Calculations on the chlorine-phosphorus pair (Cl_C–P_Si) in 4H-carborundum in P63mc (4H polytype, charge +1, spin 1/2, on the hexagonal site of C and the hexagonal site of Si, about Cs symmetry, nucleus: Si with 4 C at 1.89 to 1.90 Å, 2.65 Å from the atom with the most spin) with r²SCAN on HSE06 geometries (remark: the isotropic part lacks core polarization) yield an isotropic ²⁹Si hyperfine coupling a of 2.18 MHz and an axial ²⁹Si hyperfine coupling b (A∥ = a + 2b) of -1.32 MHz.
With DFT-HSE06, we obtain for the tin-copper pair (Sn_Si–Cu_i) in diamond cubic elemental silicon in Fd-3m (charge 0, spin 1/2, about C2v symmetry, nucleus: Si with 4 Si at 2.36 Å, 4.71 Å from the atom with the most spin, mean of 2 alike) (remark: probably depends on the cell's size; the isotropic part lacks core polarization) an isotropic ²⁹Si hyperfine coupling a of -29.0 MHz and an axial ²⁹Si hyperfine coupling b (A∥ = a + 2b) of -0.37 MHz.